1. MgGa2SiO6 (Aem2): r2SCAN meta-GGA energy of formation -2.54 eV/atom